Calculated properties

| formula | symmetry | system | method | remark | result |
|---|---|---|---|---|---|
| monoclinic HfO₂ | P2₁/c | oxygen–hafnium divacancy (Vac_O–Vac_Hf), charge -1, spin 1/2, on the O site with 3 Hf at a mean 2.08 Å, about C1 symmetry, nucleus: Hf with 7 O at 2.05 to 2.23 Å, 2.19 Å from the atom with the most spin | DD-PBE0 on HSE06 geometries | this charge is never the stable one | Voronoi spin population of the atom -0.011 electrons |
| zinc-blende CSi | - | interstitial C (Cᵢ), 3C polytype, charge +1, spin 1/2, about D2 symmetry, nucleus: Si with 4 C at 1.87 to 1.89 Å, 7.35 Å from the atom with the most spin, mean of 4 alike | HSE06 hybrid DFT | - | Voronoi spin population of the atom 0.002 electrons; l = 0 projected spin population in the atom's PAW sphere 0.001 electrons; spin-up minus spin-down p occupation in the atom's PAW sphere 0.001 electrons |
| diamond cubic Si | Fd3̄m | Cr–C defect pair (Crᵢ–C_Si), charge 0, spin 2, about Cs symmetry, nucleus: Si with 4 Si at 2.35 to 2.38 Å, 5.02 Å from the atom with the most spin, mean of 2 alike | HSE06 hybrid DFT | - | Voronoi spin population of the atom 0.012 electrons; l = 0 projected spin population in the atom's PAW sphere 0.002 electrons; spin-up minus spin-down p occupation in the atom's PAW sphere 0.002 electrons; d-projected spin magnetization within the atom's PAW sphere 0.001 electrons |
| alpha-quartz SiO2 | P3221 | F on O's site next to a vacancy of O, charge 0, spin 1/2, about C1 symmetry, nucleus: F with 1 Si at 1.59 Å, part of the defect, 2.83 Å from the atom with the most spin | HSE06 hybrid DFT | - | Voronoi spin population of the atom 0.012 electrons; spin-up minus spin-down p occupation in the atom's PAW sphere 0.002 electrons |
| β-N₄Si₃ | - | Fe interstitial (Feᵢ), charge -2, spin 1, about Cs symmetry, nucleus: Si with 4 N at 1.71 to 1.79 Å and 1 Fe at 2.35 Å, 2.35 Å from the atom with the most spin | PBEsol on HSE06 geometries | - | Voronoi spin population of the atom -0.013 electrons |
| zinc-blende SiGe | F-43m | interstitial Fe, an ordered alloy, charge 0, spin 1, about Td symmetry, nucleus: Si with 4 Ge at 2.40 Å, 9.9 Å from the atom with the most spin, mean of 12 alike | r2SCAN on HSE06 geometries | - | Voronoi spin population of the atom 0.000 electrons |